Simulation summary

Formula, Space group, Functional, Bulk elastic modulus [GPa]
NiCu2Al, F-43m, EAM (force field), 110